HSE06 on r2SCAN+rVV10 geometries predicts that the polar Pca2₁ phase of HfO2 with 12.5 cat.% Te (stress-free, one quasi-random Hf28Te4O64 cell, lowest unconstrained path found for polarization reversal in 32 formula units) (remark: not checked against measurements) has a switching barrier of 61.8 meV per formula unit.

GGA-PBEsol predicts that polar orthorhombic (Pca21) Hf0.5Zr0.5O2 with In on 6.25% of the cation sites and Ta on 6.25% of the cation sites (stress-free, one quasi-random Hf14Zr14In2Ta2O64 cell, uniform polarization reversal with oxygen crossing the cation planes, through Pbcm) (remark: not checked against measurements) has a switching barrier of 146.8 meV per formula unit, an energy of the reversed state relative to the start, with the dopants left in place of 0.8 meV per formula unit and a spontaneous polarization (half the charge switched along c) of 67.4 μC/cm².

DFT-LDA gives wurtzite AlN with Zn on 25% of the cation sites and Hf on 25% of the cation sites (stress-free, one quasi-random Al24Zn12Hf12N48 cell, lowest unconstrained path found for polarization reversal in 48 formula units) (remark: not checked against measurements) a switching barrier of 63.7 meV per formula unit.

r2SCAN+rVV10 gives orthorhombic Pca2_1 ZrO2 doped with Sn on 3.12% of the cation sites, with uncompensated vacancies on 3.12% of the O sites (stress-free, one quasi-random Zr31SnO62 cell, uniform polarization reversal with the polar and spacer layers swapping roles) (remark: not checked against measurements) a switching barrier of 30.7 meV per formula unit, an energy of the reversed state relative to the start, with the dopants left in place of -0.1 meV per formula unit and a spontaneous polarization (half the charge switched along c) of 51.5 μC/cm².

r2SCAN meta-GGA gives Hf0.5Zr0.5O2 (polar orthorhombic, Pca2_1) co-doped with La on 6.25% and Si on 3.12% of cation sites, with charge-compensating vacancies on 1.56% of the O sublattice (stress-free, one quasi-random Zr15Hf14La2SiO63 cell, uniform polarization reversal with oxygen crossing the cation planes, through Pbcm) (remark: not checked against measurements; includes an atom's hop to another site) a switching barrier of 151.2 meV per formula unit, an energy of the reversed state relative to the start, with the dopants left in place of 23.5 meV per formula unit and a spontaneous polarization (half the charge switched along c) of 71.7 μC/cm².

DFT-LDA gives wurtzite ZnO with Cd on 50% of the cation sites (stress-free, one quasi-random Zn24Cd24O48 cell, lowest unconstrained path found for polarization reversal in 48 formula units) (remark: not checked against measurements) a switching barrier of 51.8 meV per formula unit.

HSE06 on r2SCAN+rVV10 geometries gives vacancy-compensated Al-doped Pca2₁ Hf0.5Zr0.5O2, Al on 6.25% of cation sites and vacancies on 1.56% of O sites ((111) film at +2% biaxial strain, one quasi-random Hf15Zr15Al2O63 cell, uniform polarization reversal through the tetragonal structure) (remark: not checked against measurements; the tetragonal structure is distorted) a switching barrier of 41.3 meV per formula unit.

r2SCAN meta-GGA gives polar orthorhombic (Pca21) ZrO2 with Sc on 6.25% of the cation sites and Nb on 6.25% of the cation sites (stress-free, one quasi-random Zr28Sc2Nb2O64 cell, uniform polarization reversal through the tetragonal structure) (remark: not checked against measurements) a switching barrier of 38.0 meV per formula unit, an energy of the reversed state relative to the start, with the dopants left in place of -0.2 meV per formula unit and a spontaneous polarization (half the charge switched along c) of 52.0 μC/cm².

GGA-PBEsol predicts that layer-ordered wurtzite AlN with Sc on 25% of cation sites, filling one basal plane after the next adjacent one (stress-free, Al36Sc12N48 cell, uniform polarization reversal through the layered hexagonal structure) (remark: not checked against measurements) has a switching barrier of 117.5 meV per formula unit and an energy of the reversed state relative to the start, with the dopants left in place of -0.3 meV per formula unit.

DFT-LDA gives the polar Pca2₁ phase of Hf0.5Zr0.5O2 with 6.25 cat.% Ge ((001) film at -1% biaxial strain, one quasi-random Hf15Zr15Ge2O64 cell, uniform polarization reversal with oxygen crossing the cation planes, through Pbcm) (remark: not checked against measurements) a switching barrier of 143.7 meV per formula unit, an energy of the reversed state relative to the start, with the dopants left in place of 1.6 meV per formula unit and a spontaneous polarization (half the charge switched along c) of 74.3 μC/cm².

HSE06 on r2SCAN+rVV10 geometries gives (Mg, Zr)-codoped w-GaN with Mg on 16.7% and Zr on 16.7% of cation sites (stress-free, one quasi-random Ga32Mg8Zr8N48 cell, uniform polarization reversal through the layered hexagonal structure) (remark: not checked against measurements) a switching barrier of 233.6 meV per formula unit.

r2SCAN+rVV10 gives vacancy-compensated Sc-doped Pca2₁ ZrO2, Sc on 6.25% of cation sites and vacancies on 1.56% of O sites ((001) film at +2% biaxial strain, one quasi-random Zr30Sc2O63 cell, uniform polarization reversal through the tetragonal structure) (remark: not checked against measurements; the tetragonal structure is no minimum here, so the path may pass by others) a switching barrier of 31.3 meV per formula unit, an energy of the reversed state relative to the start, with the dopants left in place of 4.7 meV per formula unit and a spontaneous polarization (half the charge switched along c) of 42.3 μC/cm².